{"compound": "O vacancy with added S near the amorphous Al₂O₃/amorphous InGa₃Zn₂O₈ interface", "system": "in the amorphous Al₂O₃, 0.7 Å away from interface 1", "method": "HSE06", "remark": "one site in one model; includes a wider rearrangement of the stack; an unsure charge correction; its depth differs with its charge; this method missed its lab check", "transition level above valence band of amorphous InGa3Zn2O8 (+3/+2) [eV]": 1.18}